Calculated properties

AB-type thermal ALD process for Ir on Ir(100) (A = Ir(C2H4)2Cp, B = O3), doses: 10 Pa for 2 s then 100 Pa for 10 s, with 5 s purges
functional: a mean-field microkinetic model on optB88-vdW//rev-vdW-DF2 (worse than guessing on published processes)
remark: this model missed its lab check; the model has no sink for the precursor's carbon, so any that stays limits growth
minimum ALD-window substrate temperature (50–400 °C scanned): 75 °C